{"compound": "6L WSe2 stack with AbA BcB CaC BcB CaC AbA stacking", "system": "site order: bottom to top, uppercase = anion", "method": "LDA", "remark": "not checked against measurements", "lattice constant set equal to that of the freestanding monolayer [Å]": 3.252, "potential step ΔV (upper minus lower vacuum) [mV]": -199.7, "out-of-plane 2D polarization (positive upward) [pC/m]": -1.768}
{"compound": "the aqueous cleavage of the Si-C bond of SiF3-CH3 (a cluster model of a low-k organosilicate) by F⁻", "system": "6 further explicit waters, etchant at 1 mol/L, associative path", "method": "LC-ωPBE-D3(BJ)/SMD//B3LYP-D4", "remark": "this method missed its lab check; no saddle was found, so a constrained structure stands in for it", "free energy of the Si–F bond-forming transition state TS1 relative to the isolated reactants at 25 °C [kJ mol⁻¹]": 25.2}
{"compound": "diffusion of subsurface F toward the Si-terminated TaSi2(10-12) surface", "system": "fluorine overlayer of 4.9 atoms/nm² (5 per cell), most loosely bound atom migrating from its most stable interstitial site in the top 2.15 Å to its most stable adsorption site, others left adsorbed", "method": "r²SCAN+rVV10 + harmonic transition-state theory on rescaled rev-vdW-DF2 geometries and vibrations", "remark": "not checked against measurements; a host atom moved far off its site", "log₁₀ rate constant (s⁻¹) at 200 °C": 9.2, "log₁₀ rate constant (s⁻¹) at 300 °C": 9.8, "log₁₀ rate constant (s⁻¹) at 400 °C": 10.3}
{"compound": "the reaction RhCp(CO)2* → Rh(cyclo[CCHCHCHCH])(CO)2* + H* on Rh(100)", "method": "harmonic transition-state theory on r²SCAN+rVV10//rev-vdW-DF2", "remark": "the same calculation in rev-vdW-DF2 missed its lab check on barriers; an adsorbate's ring lies on the surface, and has nearly left its metal", "log10 k_fwd (s⁻¹) at 200 °C": 9.2, "log10 k_fwd (s⁻¹) at 300 °C": 9.9, "log10 k_fwd (s⁻¹) at 400 °C": 10.5, "log₁₀(k_−1/s⁻¹), reverse step, per site with θ = 1 for each reacting adsorbate, T = 300 °C": 2.7}
{"compound": "amorphous In-Zn mixed oxide with a molar In-to-Zn ratio of 2:1", "system": "Zn atom (neighbours O at 1.92, 1.96, 2.00, 2.17 and 2.43 Å; nearest metal Zn at 2.92 Å; 2.42 Å from the defect) at interstitial H (charge +1; as a hydroxyl; nearest metals Zn at 2.4 Å, Zn at 2.5 Å, In at 2.6 Å, Zn at 2.6 Å and Zn at 3.0 Å)", "method": "LAK ΔSCF on r²SCAN geometries", "remark": "not checked against measurements; a learned potential made the glass; without the cell's charged background, about 0.2 eV higher per unit of positive charge", "XPS chemical shift ΔEb of the Zn 2p level relative to its mean in the defect-free film [eV]": 0.21}
{"compound": "P63mc ZnO containing 1.2×10²¹ cm⁻³ of Ce_Zn substitutional defects (2.78% of Zn sites)", "system": "periodic array of neutral dopants, undoped r2SCAN lattice, site symmetry m, no SOC", "method": "HSE06 on r²SCAN geometries", "remark": "not checked against measurements; another form is close in energy, and other methods may prefer it", "doped-to-undoped band velocity ratio at the Fermi surface, corrected for supercell band folding": 1.01, "spectral weight of the unfolded band at the Fermi surface [%]": 93, "Ce character of the band at the Fermi surface [%]": 2.5, "site-projected band weight at the Fermi surface (replaced atom, before doping) [%]": 1.3}
{"compound": "wurtzite GaN", "space_group": "P63mc", "system": "Mg on Ga's site next to interstitial Li, in its lowest form at each charge", "method": "DD-r²SCAN", "remark": "not checked against measurements", "Ω_rel at q = 0 [Å3]": 6.6, "biaxial strain coefficient of the formation energy, (001) plane, tensile strain positive, charge state q = 0 [meV/%]": -158, "lowest slope of formation energy vs. tensile strain among defect orientations, uniaxial stress along [100], charge 0 [meV/%]": -58, "dE_f/dε for uniaxial stress ∥ [100] (ε > 0 in tension, q = 0, max. over orientations) [meV/%]": -43}
{"compound": "amorphous In-Ga-Zn-O (In:Ga:Zn = 3:2:1)", "system": "Ga atom (bonded to 4 O; 3.14 Å from the defect) at interstitial H (charge -1; as a hydroxyl; nearest metals Zn at 2.2 Å, Zn at 2.4 Å, Zn at 2.5 Å, In at 3.0 Å and In at 3.1 Å)", "method": "LAK on r²SCAN geometries", "remark": "such values missed their lab check; a learned potential made the glass; the structure isn't a minimum in HSE06; it may ionize in a larger cell; metals trap two of the electrons, and in HSE06 such forms are almost never as stable as charge +1", "⁷¹Ga quadrupolar coupling constant C_Q [MHz]": 14.2}
{"compound": "the reaction WOCl4* → WOCl3* + Cl* on Si-terminated tetragonal WSi2(112) precovered with 12.1 O per nm²", "system": "1.24 nm² cell", "method": "harmonic transition-state theory on optB88-vdW//rev-vdW-DF2", "remark": "the same calculation in rev-vdW-DF2 missed its lab check on clean surfaces' barriers; the barrier may be far too high, as the path may not begin at the reactant's lowest pose; the surface itself rearranges; the layer rearranges into a higher form than its reference, and a lower one may exist; may include a further rebuilding of the surface; a lower path, on which other bonds change too, may exist", "log10 of the reactive sticking coefficient at 300 °C, neglecting site blocking by the layer": -7.3}
{"compound": "hydroxylated β-Ga2O3(010), with 5.8 terminal OH and 5.8 bridging OH per nm²", "system": "O atom (bonded to H and C; donating an H bond to O) of intact adsorbed HCOOH, coverage 0.73 per nm²", "method": "r²SCAN on r²SCAN+rVV10 geometries", "remark": "partly dissociated, with a bond stretched by over 18%; at best metastable, as a reacted form is lower", "ground-state Bader charge of O [e]": -1.21, "Bader charge of O with the core hole (hole charge included) [e]": -0.69, "screening electrons gained by the adsorbate with the core hole (Bader count, which overstates charge transfer)": 0.20}
{"compound": "HfZrO4", "space_group": "Pc, no. 7", "system": "(v_O + v_O) complex, on the O site with 2 Hf + 1 Zr neighbours at a mean 2.11 Å and the O site with 2 Hf + 2 Zr neighbours at a mean 2.19 Å, net spin 1 μB at charge +3 and 0 μB at charge +2, metastable configuration at charge +3", "method": "r2SCAN", "remark": "one charge is never the lowest (negative U); the pair isn't bound at some charges; such barriers missed their lab check, and real ones can be far lower", "classical e⁻ capture barrier (CCD curve crossing, q_initial = +3) [eV]": 0.21, "Marcus activation energy for electron capture by the defect in charge state +3 [eV]": 0.16}
{"compound": "adsorbate-free In2O3(111) in the bixbyite structure", "system": "surface In atom (bonded to 5 O, and to F of the adsorbate; 0.8 Å below the adsorbate-free surface's top heavy atom; one of 2 alike) beside reacted F2 (split into 2 × F (on In)), θ = 0.56 nm⁻²", "method": "r²SCAN ΔSCF on r²SCAN+rVV10 geometries", "remark": "its lab check passed, but had no case like this; its calibration, in a metal, may not carry over; other products may be lower", "In 3d5/2 binding energy (referenced to the vacuum level of the adsorbate-free surface, calibrated to one measured line) [eV]": 449.31}
{"compound": "adsorbate-free monoclinic WO3(001) surface", "system": "ordered monolayer of the phosphonic acid C6H6F9O3P (R-PO(OH)2 → RPO3H* + H*, R = 1H,1H,2H,2H-perfluorohexyl, H* on a surface anion), grafting density 3.69 molecules/nm², 2 per simulation cell", "method": "optB88-vdW on rev-vdW-DF2 geometries", "remark": "this kind of calculation missed its lab check; such changes were mostly too negative; protons moved, so the layer isn't quite the equation's product", "surface-dipole contribution to the work function change on coating (vacuum-level step, no band bending) [eV]": -0.31}
{"compound": "wurtzite AlN", "system": "point defect Os_Al, charge +3, spin 1, about C3v symmetry, nucleus: N with 4 Al at 1.86 to 1.91 Å, 3.7 Å from the atom with the most spin, mean of 6 alike", "method": "PBEsol on HSE06 geometries", "¹⁴N Fermi contact hyperfine constant [MHz]": 0.70, "dipolar hyperfine coupling T of ¹⁴N (A∥ = A_iso + 2T) [MHz]": 0.29, "¹⁴N NQCC [MHz]": 0.12, "site spin magnetisation (Voronoi-cell integration) [electrons]": 0.011}
{"compound": "initially bare α-MoO3(010), after adsorbing 7.0 HCl per nm²", "system": "1.29 nm² cell", "method": "r²SCAN+rVV10", "remark": "a rebuilt layer, which a real surface needn't reach; from a provisional projection; the slab may be too thin", "initial-state average ICOHP of the back bonds to O left unbroken, for surface Mo that gains 1 added Cl neighbours [eV]": -5.62, "post-modification mean ICOHP of surviving back bonds to O at surface Mo bonded to 1 added Cl [eV]": -6.56}
{"compound": "amorphous In-Zn mixed oxide with a molar In-to-Zn ratio of 5:1", "system": "Zn atom (bonded to 4 O at 1.92 to 2.06 Å), defect-free quenched configuration #6", "method": "HSE06 on r²SCAN geometries", "remark": "such values missed their lab check; a learned potential made the glass", "⁶⁷Zn quadrupole coupling constant (C_Q) [MHz]": -23.0}
{"compound": "TiN(111) with the next N layer sites fully taken by O and one third of the O capped with H", "system": "gain peak (mostly the symmetric C-H stretch of CH3 bonded to Si) in the infrared difference spectrum (after less before, reacting groups only, field normal to the surface, 20 cm-1 line width) of the step O-H* + SiMe3(NMe2) → O-SiMe3* + HNMe2, 0.9 nm² surface cell", "method": "r²SCAN+rVV10", "remark": "not checked against measurements; an idealized termination; the product may have lower forms", "integrated absorption intensity A gained per cell, as for one IR line of equal height [km/mol]": 27}
{"compound": "O3 adsorbed on fluorinated rutile GeO2(110), with 5.6 terminal F and 5.6 bridging F per nm²", "system": "coverage 0.93 per nm², intact", "method": "RPBE-D3//r²SCAN+rVV10", "remark": "not checked against measurements; depends on the slab's thickness", "E_ads (negative for stable adsorption) [eV]": -0.15}
{"compound": "bixbyite Y2O3", "system": "point defect Sn_Y, Y site type: 6 × O at mean 2.28 Å, spin polarization 1 μB at q = 0 and 0 μB at q = -1", "method": "DD-r²SCAN + one-dimensional multiphonon theory with HSE06 coupling", "remark": "one charge is never the lowest (negative U); from an extrapolated curve; such values missed their lab check badly, and real capture can be far faster", "direct NMP electron capture cross section, 300 K, charge state 0 [cm²]": 4e-16}
{"compound": "low-density a-InGaZnO4 (ρ = 5.24 g/cm³)", "system": "O atom (bonded to 3 In and 1 Ga; 3.41 Å from the defect) at an O vacancy with one H 3.9 Å away (charge -1; as H on metal; the missing O was bonded to 2 In and 1 Ga; the metals nearest to the vacant site are In at 1.6 Å, In at 2.0 Å, In at 2.9 Å, In at 3.5 Å and Ga at 3.5 Å)", "method": "r2SCAN", "remark": "such values missed their lab check; a learned potential made the glass; metals trap two of the electrons, and in HSE06 such forms are almost never as stable as charge +1", "NQCC C_Q for ¹⁷O [MHz]": -3.24, "EFG tensor asymmetry": 0.81}
{"compound": "β-Si3N4", "system": "(v_N + Al_Si) complex, N site type: 3 × Si at mean 1.73 Å, spin polarization 1 μB at q = +1 and 0 μB at q = 0", "method": "HSE06", "remark": "one charge is never the lowest (negative U)", "(0/+1) CTL above the VBM [eV]": 0.49, "(0/+1) CTL below the CBM [eV]": 5.28}
{"compound": "zinc-blende SiC", "system": "point defect Sc_Si, 3C polytype, charge 0, spin 1/2, about C3v symmetry, nucleus: Si with 4 C at 1.88 to 1.89 Å, 3.57 Å from the atom with the most spin, mean of 3 alike", "method": "HSE06", "site spin magnetisation (Voronoi-cell integration) [electrons]": 0.000}
{"compound": "diamond (C)", "system": "point defect W_C, defect charge +2, W in a relaxed off-site position, scattering by free carriers excluded, 1e20 defects per cm³", "method": "HSE06 (partly with r²SCAN force constants) + T-matrix and Boltzmann transport", "remark": "the same calculation in r2SCAN missed its lab check on dopants that give free carriers; from a small supercell, whose images affect the defect strongly", "κL at 200 K [W/(m·K)]": 458, "κL at 400 K [W/(m·K)]": 343, "κL at 600 K [W/(m·K)]": 332}
{"compound": "amorphous In-Ga mixed oxide with a molar In-to-Ga ratio of 1:2", "system": "In atom (bonded to 5 O; 2.99 Å from the defect) at interstitial H (charge -1; as a hydroxyl; nearest metals Ga at 2.5 Å, Ga at 2.6 Å, In at 2.8 Å, In at 3.0 Å and In at 3.1 Å)", "method": "HSE06 on r²SCAN geometries", "remark": "such values missed their lab check, which had only other elements; a learned potential made the glass; metals trap two of the electrons, and in HSE06 such forms are almost never as stable as charge +1; includes a lasting rearrangement of the glass", "nuclear quadrupole interaction constant C_Q(¹¹⁵In) [MHz]": 209}
{"compound": "ScAl", "space_group": "Pm-3m", "system": "Be migration by the vacancy mechanism, on Al's site, paired with a vacancy of Al", "method": "PBEsol on r²SCAN geometries", "remark": "the same calculation in r2SCAN missed its lab check; the whole cell distorts, so it may depend on the cell's size; an upper bound", "activation energy of diffusion at a fixed vacancy concentration [eV]": 2.65}
{"compound": "the transition state for diffusion of P into the Si/Ti-terminated C54-TiSi2(131) surface", "system": "axes a < b < c, 1.4 P atoms/nm², between its most stable site on the surface and that up to 2.15 Å deep", "method": "rev-vdW-DF2", "remark": "the saddle leads to a state with a displaced host atom", "z(P) − z(top atoms of clean surface) [Å]": -1.05, "P–Si nearest-neighbour distance [Å]": 2.28, "P–Ti nearest-neighbour distance [Å]": 2.28, "q_Bader(P) [e]": -1.41}
{"compound": "α-Al2O3", "system": "(Mg_Al + C_Al) complex, charge +2, spin 1, about C1 symmetry, nucleus: Mg with 6 O at 1.94 to 2.25 Å, part of the defect, 1.97 Å from the atom with the most spin", "method": "HSE06", "remark": "the isotropic part lacks core polarization", "isotropic part of the ²⁵Mg hyperfine tensor [MHz]": 1.26, "²⁵Mg axial hyperfine parameter b (A∥ = a + 2b) [MHz]": -0.17}
{"compound": "Ta4N5", "space_group": "I4/m, no. 87", "system": "C interstitial migration, kick-out path with C replacing lattice N, fastest axis [001], CH4 and H2 partial pressures of 1 bar each, dilute limit, compound formation neglected", "method": "r²SCAN + harmonic transition-state theory", "remark": "not checked against measurements", "base-10 logarithm of the permeability in atoms per meter per second at 100 °C": -67.4, "base-10 logarithm of the permeability in atoms per meter per second at 400 °C": -25.0, "base-10 logarithm of the permeability in atoms per meter per second at 800 °C": -5.1}
{"compound": "monoclinic ZrO2", "space_group": "P21/c", "system": "Ge on Zr's site next to N on O's site, charge +3, on the O site with 3 Zr at 2.05 to 2.16 Å, atom: N with 2 O at 1.40 to 1.45 Å, 1 Ge at 1.89 Å and 1 Zr at 2.50 Å, part of the defect", "method": "HSE06 ΔSCF on r²SCAN geometries", "remark": "such values missed their lab check", "N 1s core-level binding energy shift relative to substitutional N on the O site in charge state -1 [eV]": 6.98}
{"compound": "cubic BAs", "space_group": "F-43m", "system": "Si on As's site next to interstitial H, charge 0, atom: Si with 1 H at 1.58 Å and 3 B at 1.98 to 2.00 Å, part of the defect", "method": "PBEsol ΔSCF on r²SCAN geometries", "remark": "such values missed their lab check; one k-point can split like atoms by about 0.3 eV; the frozen core may make Si's shifts 10 to 20% too large", "Si 2p core-level binding energy shift relative to substitutional Si on the B site in charge state +1 [eV]": -0.96}
{"compound": "bare bixbyite Sc2O3(111)", "system": "ligand transfer O* + SO2Cl2 → O-SO2Cl* + Cl*, which hands Cl to a top Sc atom (originally bonded to 5 O), 1.67 nm² cell", "method": "transition-state theory on r²SCAN+rVV10", "remark": "not checked against measurements; the ligand ends on another atom", "log10 of the rate of passing over the activation barrier in s⁻¹ per available site, gas reactant at 1 Torr, 150 °C": 4.0, "log10 of the rate of passing over the activation barrier in s⁻¹ per available site, gas reactant at 1 Torr, 250 °C": 3.3, "log10 of the rate of passing over the activation barrier in s⁻¹ per available site, gas reactant at 1 Torr, 350 °C": 2.8, "log10 of the unimolecular rate constant in s⁻¹ at 150 °C, adsorbed state to transition state": 5.8, "log10 of the unimolecular rate constant in s⁻¹ at 250 °C, adsorbed state to transition state": 7.0, "log10 of the unimolecular rate constant in s⁻¹ at 350 °C, adsorbed state to transition state": 7.8}
{"compound": "amorphous Ga-Zn oxide (Ga:Zn = 5:1)", "system": "O atom (bonded to 3 Ga; 2.62 Å from the defect) at interstitial H (charge -1; as H on metal; nearest metals Ga at 1.6 Å, Ga at 2.3 Å, Ga at 2.8 Å, Ga at 2.9 Å and Zn at 3.0 Å)", "method": "r2SCAN", "remark": "not checked against measurements; a learned potential made the glass; usually not the lowest form at this charge; without the cell's charged background, about 0.2 eV higher per unit of positive charge; with the core hole its sign may differ", "initial-state ΔBE(O 1s) vs. the O mean in the defect-free film [eV]": 0.37, "initial-state O 1s core-level binding energy shift relative to the same atom in the defect-free structure [eV]": -0.46}